First-principles data

According to r²SCAN, a neutral Mo vacancy in ZrTiMoPd [F-43m] (32-atom cell) has a mean outward NN displacement Δr around the defect of -0.021 Å and a maximum atomic displacement in the host lattice of 0.116 Å.
At the HSE level, orthorhombic Ba2CuAgAs2 [Amm2] shows a density ρ of 5.253 g/cm³, a mean nearest-neighbour (NN) spacing of 2.687 Å, a unit cell dimension a of 10.21 Å, a lattice parameter b of 4.862 Å, a lattice parameter c of 15.18 Å and a mean bond length at the Ag site for 4-fold coordination of 2.566 Å.
According to GAM, Cd substituting for Ga (Cd_{Ga}) in tetragonal Sc2Ni4GaGe3 [P-4m2] (1-in-4 replacement) (remark: doubtful: it includes the strain energy of another functional's geometry) has a ΔE_sub of 1.7 eV.
At the DFT-LDA level, V2W2B3C [Cm] (remark: doubtful: it includes the strain energy of another functional's geometry) shows a formation enthalpy of -0.5 eV atom⁻¹.
According to rev-vdW-DF2, monoclinic MoWS2Se2 [P2/m] has a formation enthalpy of -0.8 eV atom⁻¹.
According to SCAN+rVV10, trigonal Sr2NiF6 [P-3m1] has a net spin moment of 0.2 Bohr magnetons per atom.
At the r²SCAN level, a neutral Co-on-Sb antisite (next to 2 Co) in RhCo3Sb12 [R-3] (32-atom cell) shows a maximum atomic displacement in the host lattice of 0.295 Å.
At the HSE level, the (101) facet of tetragonal Ta2Nb2Mn [I4/mmm] (12.4 Å thin film) shows a calculated band gap of 0.0 eV.